Calculated properties

We ran r2SCAN+rVV10 on Sc substituting for Ti (site 3 of 3) in PbTi3O7 (space group P21/m) (1 in 12) (remark: doubtful: it includes the strain energy of another functional's geometry) and found that its substitution energy is 1.04 eV.
When zinc replacing gold in Nb3Au2 (space group I4/mmm) (1 of 10 replaced) is calculated with PET-OMAD-S (machine-learned potential), the substitution energy is 0.24 eV.
We ran vdW-DF-C09 on cadmium replacing indium in MgTiPdIn (space group P4mm) (1 of 8 replaced) (remark: doubtful: it includes the strain energy of another functional's geometry) and found that its substitution energy is 0.08 eV.
When iron replacing cobalt in Nb2CoSi2 (space group C2/m) (1 of 6 replaced) is calculated with r²SCAN, the substitution energy is 0.60 eV.